Calculated properties

According to r2SCAN, AuNi8CuSn2 [P3m1, trigonal] has a ΔH_f of 0.0 eV per atom.
According to r2SCAN, Cu4AgSn [C2] has a ΔH_f of 0.1 eV per atom.
According to HSE06, PdZn [Pmmn, orthorhombic] has a ΔH_f of -0.6 eV per atom.
According to SevenNet-0 (machine-learned potential), Tl5CuO2Te [P4/mmm] has a ΔH_f of -0.4 eV per atom.
According to PBEsol, In2AlNSb2 [F222, orthorhombic] has a ΔH_f of 0.3 eV per atom.
According to PBEsol, BaCo2H6 [P6/mmm, hexagonal] has a ΔH_f of -0.3 eV per atom.
At the PBEsol level, ordered Cu3Sn0.5Ge0.5 [P4/mmm, tetragonal] shows a ΔH_f of 0.0 eV per atom.
According to PET-OMat-S (machine-learned potential), Nb6CoPt [Pm-3, cubic] has a ΔH_f of -0.2 eV per atom.
According to r2SCAN, YNi3Si2 [P6/mmm] has a ΔH_f of -0.7 eV per atom.
According to r2SCAN+rVV10, ordered In0.5Sc0.5N [P-3m1, trigonal] (P-3m1 order with 25% unlike pairs) has a ΔH_f of -1.1 eV per atom.
According to LDA, MgSnB4 [P6/mmm] (remark: doubtful: it includes the strain energy of another functional's geometry) has a ΔH_f of 0.3 eV per atom.
At the r2SCAN level, ordered NaZnGe0.5Sn0.5 [P-6m2, hexagonal] shows a ΔH_f of -0.1 eV per atom.
According to r2SCAN, Co3Cd2 [P4/mmm, tetragonal] has a ΔH_f of 0.3 eV per atom.
According to WC, MnRhTe [F-43m, cubic] has a ΔH_f of -0.2 eV per atom.
According to HSE06, FeCoNi3 [Imm2, orthorhombic] (remark: doubtful: it includes the strain energy of another functional's geometry) has a ΔH_f of -0.1 eV per atom.
According to PBEsol, Cu8Ga [I4/mmm, tetragonal] has a ΔH_f of -0.1 eV per atom.
At the PBEsol level, ZnGa2GeO6 [P4/mmm] shows a ΔH_f of -0.8 eV per atom.
At the PBEsol level, Fe4CoNi2 [Fmm2, orthorhombic] shows a ΔH_f of 0.0 eV per atom.
At the MACE-MPA-0 (machine-learned potential) level, KLaHf2O6 [Amm2, orthorhombic] (started as Amm2) shows a ΔH_f of -3.5 eV per atom.
According to r2SCAN, LuPt2Al2 [P4/nmm, tetragonal] has a ΔH_f of -1.2 eV per atom.
According to WC, YCuNiGe2 [I-4m2, tetragonal] (remark: doubtful: it includes the strain energy of another functional's geometry) has a ΔH_f of -0.7 eV per atom.
At the PBEsol level, K5AgO2Te [P4/mmm, tetragonal] shows a ΔH_f of -1.0 eV per atom.
At the LDA level, Cs4F3Br [Pmmm] (remark: doubtful: it includes the strain energy of another functional's geometry) shows a ΔH_f of -2.5 eV per atom.
At the HSE06 level, BaCuZn3 [Pm-3m, cubic] shows a ΔH_f of -0.1 eV per atom.
At the PBEsol level, B4P3Sb [Amm2, orthorhombic] shows a ΔH_f of -0.1 eV per atom.
At the PBEsol level, Mg2NiO3 [Immm, orthorhombic] shows a ΔH_f of -2.1 eV per atom.
According to MACE-MPA-0 (machine-learned potential), Cd2SnZnO4 [Imm2, orthorhombic] has a ΔH_f of -1.1 eV per atom.
At the SCAN level, MoPt5 [P-62m, hexagonal] (remark: doubtful: it includes the strain energy of another functional's geometry) shows a ΔH_f of -0.2 eV per atom.
According to HSE06, UCoGe [P63/mmc, hexagonal] (remark: doubtful: it includes the strain energy of another functional's geometry) has a ΔH_f of -0.4 eV per atom.
At the PET-OMat-S (machine-learned potential) level, Ag5GaAs [P4/mmm, tetragonal] shows a ΔH_f of 0.1 eV per atom.
At the MACE-MPA-0 (machine-learned potential) level, ordered Hf0.5Ti0.5Si2C3 [Cm, monoclinic] shows a ΔH_f of -0.1 eV per atom.
According to HSE06, ZnTi2Te4 [C2/m, monoclinic] has a ΔH_f of -0.6 eV per atom.